Computed values

compound & symmetry & functional & remark & E_mix (ref. TiO₂ and VO₂, both Pbca) [meV atom⁻¹] \\
\hline
Ti5V3O16 & P1 & WC & doubtful: it includes the strain energy of another functional's geometry & 20.25 \\
O₄TiV & P2₁2₁2₁, no. 19 & HSE12s & doubtful: it includes the strain energy of another functional's geometry & 8.566 \\